Q: What does RPA, on RPBE's structures give for the (0001) surface of PtTe (space group R3̄m) (sites: 1)?
A: The oxygen adsorption energy in the random phase approximation is 2.19 eV, the OH adsorption energy E_ads calculated within the random-phase approximation (RPA) is 0.99 eV and the adsorption energy difference (O minus OH) in the random phase approximation is 1.19 eV.

Q: What does RPA, on RPBE's structures give for the (100) surface of Pd2AgHg (space group Amm2) (sites: 1)?
A: The oxygen adsorption energy in the random phase approximation is 1.38 eV, the OH adsorption energy E_ads calculated within the random-phase approximation (RPA) is 0.55 eV and the adsorption energy difference (O minus OH) in the random phase approximation is 0.83 eV.

Q: What does RPA, on RPBE's structures give for the (0001) surface of Pd₃Bi₂Te₂ (space group P3m1) (sites: 1)?
A: The oxygen adsorption energy in the random phase approximation is 1.28 eV.

Q: What does RPA, on RPBE's structures give for the (0001) surface of BiPd₃Te₃ (space group P3m1) (sites: 1)?
A: The oxygen adsorption energy in the random phase approximation is 1.29 eV, the OH adsorption energy E_ads calculated within the random-phase approximation (RPA) is 0.57 eV and the adsorption energy difference (O minus OH) in the random phase approximation is 0.72 eV.

Task: estimate the RPA, on RPBE's structures result for the (010) surface of NbGaSi (space group Cmcm) (sites: 1).
Answer: oxygen adsorption energy in the random phase approximation -0.46 eV

Task: estimate the RPA, on RPBE's structures result for the (100) surface of rhodium monotelluride (RhTe) (space group P2₁/c) (sites: 1).
Answer: oxygen adsorption energy in the random phase approximation 2.01 eV, OH adsorption energy E_ads calculated within the random-phase approximation (RPA) 0.66 eV and adsorption energy difference (O minus OH) in the random phase approximation 1.35 eV

Q: What does RPA, on RPBE's structures give for the (0001) surface of CuZnTi4N3 (space group P3m1) (sites: 1)?
A: The oxygen adsorption energy in the random phase approximation is -0.53 eV, the CO adsorption energy E_ads calculated within the random-phase approximation (RPA) is -0.67 eV and the adsorption energy difference (O minus CO) in the random phase approximation is 0.14 eV.